DFT results

| Formula | Symmetry | System | Theory | Mean H–W distance (defect H to 2 W neighbours) [Å] |
|---|---|---|---|---|
| 2H-WS2 | P63/mmc | Cl on S's site next to interstitial H, 2H polytype, at the measured lattice, charge -1, Cs symmetry | HSE06 | 1.813 |